Q: What does SevenNet-0 (machine-learned potential) give for Mg2PBr (P-6m2, No. 187)?
A: The formation energy is -0.79 eV per atom.

Q: What does DFT (LDA) give for ZrRu2N3 (I4/mmm, No. 139) (remark: doubtful: it includes the strain energy of another functional's geometry)?
A: The formation energy is -0.68 eV per atom.

Q: What does DFT-PBEsol give for rutile TiO2 (P42/mnm)?
A: The formation energy is -3.14 eV per atom.
In the lab, it shows a formation enthalpy of -944.75 kJ/mol (rutile, 298 K).

Q: What does SevenNet-0 (machine-learned potential) give for RuAl2 (P-3m1, No. 164)?
A: The formation energy is -0.46 eV per atom.

Q: What does MACE-MPA-0 (machine-learned potential) give for CdMnTe2 (R3m, No. 160) (remark: not the ground state)?
A: The formation energy is -0.32 eV per atom.

Task: estimate the DFT-PBEsol result for ScMg2Se3F (P-6m2, No. 187).
Answer: formation energy -1.80 eV per atom

Task: estimate the r2SCAN+rVV10 result for Cu7GeSi (P3m1, No. 156) (remark: doubtful: it includes the strain energy of another functional's geometry).
Answer: formation energy 0.02 eV per atom

Task: estimate the DFT-PBEsol result for manganese telluride (P63/mmc, No. 194) (remark: not the ground state).
Answer: formation energy 0.03 eV per atom
Experiment gives MnTe (NiAs type, P63/mmc) a formation enthalpy of -111.3 kJ/mol.

Q: What does PET-OMat-S (machine-learned potential) give for Ti3IrSi4 (Pm, No. 6)?
A: The formation energy is -0.63 eV per atom.

Q: What does AM05 give for Ga5P3As2 (R3m) (remark: doubtful: it includes the strain energy of another functional's geometry)?
A: The formation energy is -0.36 eV per atom.

Q: What does PET-OMAD-S (machine-learned potential) give for ordered AlP0.5As0.5 (P-4m2, No. 115)?
A: The formation energy is -0.49 eV per atom.

Q: What does r2SCAN+rVV10 give for HfSiC2 (P-4m2, No. 115)?
A: The formation energy is -0.12 eV per atom.

Q: What does DFT (LDA) give for HgPbSb2Te5 (P3m1, No. 156)?
A: The formation energy is -0.16 eV per atom.

Q: What does LAK give for WReS2Te2 (Pmn21, No. 31) (remark: doubtful: it includes the strain energy of another functional's geometry)?
A: The formation energy is -0.26 eV per atom.

Q: What does DFT-PBEsol give for Hg5Te3S2 (I4/mmm)?
A: The formation energy is -0.02 eV per atom.

Q: What does MACE-MPA-0 (machine-learned potential) give for YSc3In3N7 (I4mm, No. 107)?
A: The formation energy is -0.92 eV per atom.